## Ba2BiGeS5 in Cmc21, orthorhombic
r²SCAN+rVV10 results
germanium 4s band centre (filled states only, Fermi level at zero): -9.23 eV
per-atom electron population of the occupied Ge(4p) states: 2.2
per-atom electron population of the occupied S(3p) states: 4.9
sulfur 3p band centre (filled states only, Fermi level at zero): -3.45 eV

## strontium lanthanum palladium phosphide (SrLaPd2P2) in P63/mmc, hexagonal
DFT-r2SCAN results
phosphorus 3p band centre (filled states only, Fermi level at zero): -2.88 eV

## Ac2GeTe in R-3m, rhombohedral
r²SCAN+rVV10 results
germanium 4p band centre (filled states only, Fermi level at zero): -0.71 eV
per-atom electron population of the occupied Te(5s) states: 1.6
tellurium 5s band centre (filled states only, Fermi level at zero): -11.11 eV
per-atom electron population of the occupied Te(5p) states: 4.5
tellurium 5p band centre (filled states only, Fermi level at zero): -2.90 eV

## ZnGeAs2 in R3m, rhombohedral
DFT-r2SCAN results
arsenic 4s band centre (filled states only, Fermi level at zero): -11.27 eV
per-atom electron population of the occupied As(4p) states: 3.9
arsenic 4p band centre (filled states only, Fermi level at zero): -3.32 eV

## gold tin selenide (AuSnSe4) in C2/m, monoclinic
r²SCAN+rVV10 results
selenium 4p band centre (filled states only, Fermi level at zero): -3.32 eV

## Y8Si3PTe3 in R-3m, rhombohedral
r²SCAN+rVV10 results
tellurium 5s band centre (filled states only, Fermi level at zero): -12.14 eV
per-atom electron population of the occupied Te(5p) states: 4.5
tellurium 5p band centre (filled states only, Fermi level at zero): -3.79 eV

## Pa2Se4Br in Ima2
r²SCAN+rVV10 results
bromine 4p band centre (filled states only, Fermi level at zero): -3.98 eV

## PuICl in P3m1, trigonal
r²SCAN+rVV10 results
chlorine 3p band centre (filled states only, Fermi level at zero): -5.95 eV

## YTeS in Immm, orthorhombic
r²SCAN+rVV10 results
sulfur 3p band centre (filled states only, Fermi level at zero): -2.55 eV

## zirconium aluminum antimonide (ZrAlSb2) in Amm2, orthorhombic
DFT-r2SCAN results
antimony 5p band centre (filled states only, Fermi level at zero): -2.89 eV

## La8Bi3SbTe4 in R-3m, rhombohedral
r²SCAN+rVV10 results
bismuth 6p band centre (filled states only, Fermi level at zero): -2.34 eV
per-atom electron population of the occupied Sb(5s) states: 1.5
antimony 5s band centre (filled states only, Fermi level at zero): -9.31 eV
per-atom electron population of the occupied Sb(5p) states: 3.7
antimony 5p band centre (filled states only, Fermi level at zero): -2.47 eV
per-atom electron population of the occupied Te(5s) states: 1.6

## strontium gallium antimonide (SrGa2Sb2) in R-3m, rhombohedral
r²SCAN+rVV10 results
antimony 5p band centre (filled states only, Fermi level at zero): -3.14 eV

## thallium manganese telluride (Tl2Mn3Te6) in C2/m, monoclinic
r²SCAN+rVV10 results
tellurium 5s band centre (filled states only, Fermi level at zero): -11.26 eV
per-atom electron population of the occupied Te(5p) states: 4.5
tellurium 5p band centre (filled states only, Fermi level at zero): -2.76 eV

## tin bismuth telluride (SnBi2Te) in P4/nmm, tetragonal
r²SCAN+rVV10 results
bismuth 6p band centre (filled states only, Fermi level at zero): -2.69 eV
per-atom electron population of the occupied Te(5s) states: 1.8
tellurium 5s band centre (filled states only, Fermi level at zero): -11.43 eV
per-atom electron population of the occupied Te(5p) states: 4.3
tellurium 5p band centre (filled states only, Fermi level at zero): -2.92 eV

## Hf3ZrC2Se2 in P3m1, trigonal
DFT-r2SCAN results
selenium 4p band centre (filled states only, Fermi level at zero): -5.04 eV

## RbCuPuTe2Se in P21/m, monoclinic
r²SCAN+rVV10 results
plutonium 5f band centre (filled states only, Fermi level at zero): -1.35 eV
per-atom electron population of the occupied Te(5s) states: 1.7
tellurium 5s band centre (filled states only, Fermi level at zero): -10.71 eV
per-atom electron population of the occupied Te(5p) states: 4.6
tellurium 5p band centre (filled states only, Fermi level at zero): -2.19 eV
per-atom electron population of the occupied Se(4p) states: 4.5